Calculated properties

- Al15C8SbS8 (C2): HSEsol calculated energy band gap 0.30 eV
- Dy-Pd-Tl compound DyPdTl (P-62m): DFT (r2SCAN) (remark: 4f levels left out) calculated energy band gap 0.00 eV
- Tc-Fe-Ga compound Tc₃FeGa₄ (P4/mmm): DFT (r2SCAN) calculated energy band gap 0.00 eV
- MgZrO3 (R-3): hybrid DFT (HSE06) calculated energy band gap 6.20 eV
- VRh₃Fe₄Zn₄O₁₆ (C2/m): hybrid DFT (HSE06) calculated energy band gap 1.86 eV
- InAl₃₁N₃₂ (indium aluminum nitride) (P-43m): hybrid DFT (HSE06) calculated energy band gap 4.50 eV
- ZnBeGe2N4 (I-4): hybrid DFT (HSE06) calculated energy band gap 3.77 eV
- K₂GeAs₂ (Ibam): hybrid DFT (HSE06) calculated energy band gap 1.57 eV
- Y11OsF36 (P1): hybrid DFT (HSE06) calculated energy band gap 3.87 eV
- CdIn₂SnAs₄ (cadmium indium tin arsenide) (I-42m): HSEsol calculated energy band gap 0.32 eV
- Sr₆CdSnB₆O₁₈ (R-3): hybrid DFT (HSE06) calculated energy band gap 5.58 eV
- ordered Mg₀.₇₅Zn₀.₂₅Se (P-43m): G0W0 with spin-orbit coupling calculated energy band gap 3.92 eV
- As₄S₅ (tetraarsenic pentasulfide) (P2₁/m): DD-RSH-CAM with spin-orbit coupling calculated energy band gap 2.95 eV
- Ag2CuAsS4 (I-4): hybrid DFT (HSE06) calculated energy band gap 1.34 eV
- CaGa(HPO₄)(PO₄)·2H₂O (P2₁): hybrid DFT (HSE06) calculated energy band gap 6.46 eV
- wittichenite Cu₃BiS₃: HSE06 with spin-orbit coupling calculated energy band gap 1.20 eV; vs observed: band gap = 1.2 eV (wittichenite)
- AgZn₂GaS₄ (silver zinc gallium sulfide) (I-42m): r2SCANh calculated energy band gap 2.71 eV
- MgAg₂GeTe₄ (I-42m): r2SCAN+rVV10 calculated energy band gap 0.35 eV
- Ca₂NbO₄ (calcium niobium oxide) (Pbam): hybrid DFT (HSE06) calculated energy band gap 1.90 eV
- ordered Zr₀.₈₇₅Ti₀.₁₂₅P₂O₇ (P-1): PBE0 calculated energy band gap 5.70 eV
- Ag8Hg3Ge4MoO16 (C2): hybrid DFT (HSE06) calculated energy band gap 1.01 eV
- Si₂BAs (I-42d): evGW0 calculated energy band gap 0.80 eV
- BiSc₃₁O₆₄ (Cm): hybrid DFT (HSE06) calculated energy band gap 4.43 eV
- Y₆Bi₁₇MoO₃₆ (yttrium bismuth molybdenum oxide) (P1): hybrid DFT (HSE06) calculated energy band gap 1.50 eV